Simulation summary

Q: What does r2SCAN+rVV10 give for the etch step (*N)2SiF2 + H2O(g) → (*N)SiF2(OH) + *NH (H2O breaking the Si-N back bond; once the site has reacted with 1 HF) on amorphous Si3N4 with 4.3 NH2 and 4.3 NH per nm² (at the Si that starts bonded to F at 1.59, F at 1.61, N at 1.73 and N at 1.75 Å, whose 1.73 Å bond breaks, 1.16 nm² cell) (remark: not checked against measurements; its edge-sharing tetrahedra may be unusually reactive; one patch of a glass that a learned potential made; one site of one small amorphous model; the surface is metastable, as it has a lower form)?
A: The product energy minus the sum of the isolated reactant energies is 0.66 eV.

Task: estimate the optB88-vdW//rev-vdW-DF2 result for PH₃(ads) → PH₂(ads) + H(ads) on Si-terminated NiSi₂(111) (remark: not checked against measurements).
Answer: reaction energy at infinite separation of the adsorbed species -0.71 eV